| formula | symmetry | theory | result |
|---|---|---|---|
| KGa3 | I-4m2 | G0W0@r2SCAN (with r2SCAN's spin-orbit coupling added) | calculated smallest direct gap from G0W0 with spin-orbit coupling 0.73 eV; calculated energy of the minimum direct gap above E$_g$ in G₀W₀ with SO coupling 0.13 eV |
| KSbP$_2$Se$_6$ | P2$_1$ | r2SCAN+rVV10 | maximum thickness-shear electromechanical coupling coefficient k² 4.6 %; maximum effective transverse piezoelectric coefficient e$_{31}$,f 0.64 C/m2; highest thin-film figure of merit for energy harvesting (e31,f²/ε) 1.4 GPa |
| ZrSn(BO3)2 | R-3 | r2SCAN | net spin moment 0.00 μ_B/atom |
| LuMg4O4N | I4/mmm | HSE06 | calculated energy gap 1.88 eV |